Simulation summary

According to hybrid DFT (HSE06), a copper-for-silicon substitution (Cu(Si)) in alpha-quartz silicon(IV) oxide (charge +1, spin 2, about C2 symmetry, nucleus: O with 1 Si at 1.69 Å and 1 Cu at 1.98 Å, 1.98 Å from the atom with the most spin, mean of 2 alike) (remark: a lower, rearranged state exists) has a p contribution to the site's PAW-sphere spin magnetisation of 0.731 electrons.

At the hybrid DFT (HSE06) level, a vacancy–tin defect pair (v(Zn)–Sn(Zn)) in wurtzite zinc monoxide (space group P63mc, No. 186) (charge +1, spin 1/2, about C1 symmetry, nucleus: O with 4 Zn at 1.95 to 1.99 Å, 3.02 Å from the atom with the most spin) shows a p contribution to the site's PAW-sphere spin magnetisation of 0.030 electrons.

At the hybrid DFT (HSE06) level, a vacancy–silicon defect pair (v(O)–Si(Hf)) in monoclinic hafnium(IV) oxide (charge -1, spin 1/2, on the O site with 3 Hf at a mean 2.08 Å, about C1 symmetry, nucleus: O with 3 Hf at 2.06 to 2.11 Å, 2.83 Å from the atom with the most spin) shows a p contribution to the site's PAW-sphere spin magnetisation of 0.018 electrons.

At the hybrid DFT (HSE06) level, a nitrogen–carbon defect pair (N(O)–C(Al)) in corundum (aluminum(III) oxide) (charge +1, spin 1/2, about C1 symmetry, nucleus: O with 4 Al at 1.83 to 1.97 Å, 2.66 Å from the atom with the most spin) (remark: this charge is never the stable one) shows a p contribution to the site's PAW-sphere spin magnetisation of 0.024 electrons.